| formula | space group | method | result |
|---|---|---|---|
| NaPtF6 | R-3 | HSE06 | theoretical min. direct gap 1.61 eV |
| LiFe2F6 | P42/mnm | r2SCAN+U | single-crystal elastic constant C11 123 GPa; single-crystal elastic constant C12 84.0 GPa; single-crystal elastic constant C13 61.2 GPa; single-crystal elastic constant C33 135 GPa; single-crystal elastic constant C44 40.1 GPa; single-crystal elastic constant C66 78.6 GPa |